DFT results

When ordered AlP₀.₄As₀.₆ (112̄0) (R3m, No. 160) (8.0 Å thin film) is calculated with HSEsol, the CBM depth below vacuum is 4.12 eV. When rutile VO₂ (100) (11.3 Å thin film) is calculated with GGA-PBE, the mean density of states in a window of roughly ±0.2 eV centred on E_F is 0.649 states/eV per atom.